Calculated properties

| Formula | Space group | System | Method | Remark | Result |
|---|---|---|---|---|---|
| cristobalite-like germanium diselenide | I-42d | point defect Ba_{Ge} | r²SCAN+rVV10 | this charge state isn't settled | Bader charge of the Ba atom in charge state +2 1.48 e; Bader charge of the Ba atom in charge state +1 1.47 e; Bader charge of the Ba atom in charge state 0 1.44 e; Bader charge of the Ba atom in charge state -2 1.40 e |
| gaseous GaCp3 | - | name: tris(cyclopentadienyl)gallium | G0W0@ωB97X-D3(BJ)//ωB97X-D3(BJ) | not checked against measurements | negative of the energy of occupied level 2 relative to vacuum, counted from the highest, degenerate levels grouped 8.6 eV; negative of the energy of occupied level 3 relative to vacuum, counted from the highest, degenerate levels grouped 8.8 eV; negative of the energy of occupied level 4 relative to vacuum, counted from the highest, degenerate levels grouped 10.0 eV; negative of the energy of occupied level 5 relative to vacuum, counted from the highest, degenerate levels grouped 12.1 eV; negative of the energy of occupied level 6 relative to vacuum, counted from the highest, degenerate levels grouped 12.8 eV; negative of the energy of occupied level 7 relative to vacuum, counted from the highest, degenerate levels grouped 13.2 eV |
| hexagonal TaN (tantalum nitride) | P-6m2 | brittle cleavage along a (10-10) sheet of Al solutes occupying Ta lattice sites, WC prototype, Al coverage 2.95 nm⁻², i.e. 1 Al per 4 primitive in-plane cells, charge-neutral supercell, cut through an interplanar gap of 1.70 Å, one face N-terminated and the other Ta-terminated | DFT (r2SCAN) | r2SCAN probably overstates the clean faces' magnetism | decohesion energy without relaxation at a separation of 0.25 Å beyond the equilibrium interplanar spacing 0.607 J m⁻²; decohesion energy without relaxation at a separation of 0.45 Å beyond the equilibrium interplanar spacing 1.518 J m⁻²; decohesion energy without relaxation at a separation of 0.5 Å beyond the equilibrium interplanar spacing 1.766 J m⁻²; decohesion energy without relaxation at a separation of 0.65 Å beyond the equilibrium interplanar spacing 2.499 J m⁻²; decohesion energy without relaxation at a separation of 0.9 Å beyond the equilibrium interplanar spacing 3.537 J m⁻²; decohesion energy without relaxation at a separation of 1.4 Å beyond the equilibrium interplanar spacing 4.692 J m⁻² |
| amorphous In-Ga-O with In:Ga = 1:5 | - | O atom (bonded to 3 Ga at 1.89 to 1.95 Å), defect-free, melt-quenched sample 5 | LAK on r²SCAN geometries | such values missed their lab check; a learned potential made the glass | ¹⁷O quadrupolar coupling constant C_Q 6.02 MHz |